1. hexagonal boron nitride, Pt_B center: DFT-HSE06 shortest Pt–N bond length, q = -2 2.10 angstrom, off-centre displacement of the Pt atom at charge -2 1.36 angstrom, shortest Pt–N bond length, q = -3 2.01 angstrom, off-centre displacement of the Pt atom at charge -3 1.05 angstrom